Calculated properties

Pd4P (102) surface (No. 114) by r2SCAN meta-GGA -> γ_surf 1.4 J/m2
NiTh (111) surface (No. 63), no spin by DFT (PBE) -> γ_surf 1.1 J/m2
Co2YB2 (001) surface (No. 139), another cut, no spin by r2SCAN meta-GGA -> γ_surf 2.1 J/m2
Pt2CaGe2 (101) surface (No. 129) by r2SCAN+rVV10 -> γ_surf 1.2 J/m2
Ni4BaCsAs4 (001) surface (No. 123), another cut, no spin by DFT (PBE) -> γ_surf 0.5 J/m2
B2 YIn (Pm-3m), (110) surface by DFT (PBE) -> γ_surf 0.9 J/m2
Ba2PdBi (Fm-3m), (331) surface by r2SCAN meta-GGA (remark: perhaps lowered by a distortion) -> γ_surf 0.3 J/m2
Be4Hf3H (105) surface (No. 44) by r2SCAN meta-GGA -> γ_surf 2.2 J/m2
Tc3LaB2 (11-20) surface (No. 191) by DFT (PBE) -> γ_surf 1.8 J/m2
Sc6BaSb4 (001) surface (No. 139) by DFT (PBE) -> γ_surf 0.8 J/m2
SnAl5SrCs (001) surface (No. 129) by r2SCAN+rVV10 -> γ_surf 0.1 J/m2
Heusler SnPd2Y (331) surface by r2SCAN+rVV10 -> γ_surf 1.4 J/m2
fluorite-type platinum dialuminide (331) surface (No. 225) by r2SCAN meta-GGA -> γ_surf 1.5 J/m2
Ag2La (010) surface (No. 74) by DFT (PBE) -> γ_surf 0.8 J/m2
TbBe2Si2 (I4/mmm), (103) surface by r2SCAN meta-GGA -> γ_surf 0.8 J/m2
Th3Sb (111) surface (No. 221) by DFT (PBE) -> γ_surf 0.9 J/m2
Ga3AuYb4 (211) surface (No. 229) by r2SCAN+rVV10 -> γ_surf 1.2 J/m2
L21 InAu2Sc (110) surface by r2SCAN+rVV10 -> γ_surf 1.3 J/m2
Au2Th (11-21) surface (No. 191) by r2SCAN+rVV10 -> γ_surf 1.6 J/m2
Li3TeI (P-3m1), (0001) surface by r2SCAN+rVV10 -> γ_surf 0.1 J/m2
Sn2CuIrTi2 (111) surface (No. 122) by r2SCAN meta-GGA (remark: may be polar) -> γ_surf 1.8 J/m2
aluminium (Al) (No. 225), (111) surface by DFT (PBE) -> γ_surf 0.8 J/m2 [measured: Al (fcc, Fm-3m): mean surface energy 1.169 J/m² (polycrystal, ultrasonic measurement)]
SrPd2Ge2 (I4/mmm), (101) surface by r2SCAN+rVV10 -> γ_surf 1.2 J/m2
NiLaSi (100) surface (No. 64), no spin by r2SCAN+rVV10 -> γ_surf 1.3 J/m2
BeCaSi (001) surface (No. 129) by r2SCAN+rVV10 -> γ_surf 0.6 J/m2
ZrGa2Al (I4/mmm), (110) surface by r2SCAN meta-GGA -> γ_surf 1.4 J/m2
manganese aluminum (MnAl) (No. 129), (001) surface by DFT (PBE) -> γ_surf 1.1 J/m2
RuSr2Si (001) surface (No. 129) by r2SCAN+rVV10 -> γ_surf 0.4 J/m2
Rh3YB2 (10-10) surface (No. 191) by r2SCAN+rVV10 -> γ_surf 2.5 J/m2
ThOs (Cmcm), (010) surface by r2SCAN+rVV10 -> γ_surf 1.3 J/m2
Sn2Ca2Cs5Cl13 (103) surface (No. 107) by r2SCAN+rVV10 -> γ_surf 0.3 J/m2
yttrium tribromide (YBr3) (No. 148), (10-17) surface by r2SCAN+D4 -> γ_surf 0.2 J/m2